crystal; symmetry; case; method; remark; result
cubic MnAu₂Ga intermetallic; Fm3̄m, cubic; -; LDA; -; total magnetic moment per atom 0.91 Bohr magnetons per atom
tetragonal Zr₂Co intermetallic; I4/mmm, tetragonal; at the lattice parameters of Ti₂Co; HSE06; without LO-TO splitting; highest-frequency Γ mode without LO–TO splitting 303 1/cm
VPd2Pt; P4/mmm; -1.6% biaxial strain in the (100) plane; SevenNet-l3i5 (machine-learned potential); -; mean atomic volume 14.8 Å3/atom
tetragonal TiMoN₂ (titanium molybdenum nitride); I4₁/amd, tetragonal; -; PBEsol+DMFT; -; calculated energy gap 0.00 eV
trigonal SnSc₄Te₇ (tin scandium telluride); P3̄m1, trigonal; -; rVV10; -; mean atomic volume 31.2 Å3/atom
cubic Cs₂SrRuO₆ (cesium strontium ruthenium oxide); Fm3̄m, cubic; -; HSE06; -; CBM effective mass 0.84 m_e
Mo2W2Se7S; Cm; -0.5% uniaxial strain along [001]; r²SCAN+D3(BJ); -; "E_strained − E_unstrained 0.301 meV/atom; tension-positive uniaxial stress -0.957 GPa"
monoclinic SrBi₂O₄ (strontium bismuth oxide); C2/m, monoclinic; -; rVV10; -; mean atomic volume 18.5 Å3/atom